Calculations on Zr5Sn3N in P63/mcm (r2SCAN structure) with r²SCAN + Boltzmann transport with a constant relaxation time (remark: this method missed its lab check on Hall coefficients for a constant mean free path) yield an ordinary weak-field Hall coefficient at 295 K (negative if electron-like) (field along a) of 0.656 ×10⁻¹⁰ m³/C, an ordinary weak-field Hall coefficient at 295 K (negative if electron-like) (field along c) of 8.52 ×10⁻¹⁰ m³/C and an ordinary weak-field Hall coefficient at 295 K (negative if electron-like) (averaged over directions) of 3.28 ×10⁻¹⁰ m³/C.

With ωB97M-V//ωB97X-D3(BJ), we obtain for gas-phase elimination of atomic chlorine from SeCl(SH)⁺ yielding Se(SH)⁺ (remark: not checked against measurements; a ground state's spin is unsure) a dissociation energy at 0 K of 2.53 eV.